- Ta<sub>2</sub>NbCN<sub>2</sub> (space group Ama2): SevenNet-l3i5 (machine-learned potential) bulk modulus 297 GPa